First-principles data

amorphous carbon-doped silicon oxide (SiCOH) with a methyl/Si molar ratio of two thirds (represented by Si27C18O45H54), reaction Si-CH3 + HF → Si-F + CH4 of one molecule with one Si-CH3 bond, at one 1.83 Å bond picked as typical, with the attacked Si bonded to 3 O and 1 C, and the leaving C to 3 H and 1 Si at angles of 108°, 111° and 113° to the bond by r2SCAN+rVV10 (remark: not checked against measurements; the glass is a bond-switching model) -> reactant complex energy with respect to the isolated molecule and the empty glass -0.43 eV